Calculated properties

Calculations on MgTi2Mo intermetallic [P4/mmm, tetragonal] with GGA-PBEsol yield a bulk modulus of 97 GPa.
Calculations on Ga3CuP2Se2 [P-4m2, tetragonal] with PET-OMAD-S (machine-learned potential) yield a shear modulus (Hill average) of 35.99 GPa, a Young's modulus (Hill average) of 92.80 GPa, an elastic constant C11 of 128.7 GPa, an elastic constant C12 of 34.08 GPa, an elastic constant C13 of 57.63 GPa and an elastic constant C33 of 103.9 GPa.